Task: estimate the r2SCAN result for an O atom (bonded to 2 In and 1 Ga; 3.52 Å from the defect) at an O vacancy (charge +2; the missing O was bonded to 2 In and 1 Zn; nearest metals In at 1.9 Å, In at 2.3 Å, Zn at 2.4 Å, Ga at 3.4 Å and Ga at 3.5 Å) in amorphous InGaZnO4 (remark: not checked against measurements; a learned potential made the glass; includes a lasting rearrangement of the glass; without the cell's charged background, about 0.2 eV higher per unit of positive charge; with the core hole its sign may differ).
Answer: O 1s binding energy shift without final-state effects, relative to the O average in the defect-free film -0.59 eV and change in the atom's initial-state O 1s binding energy on introducing the defect -0.09 eV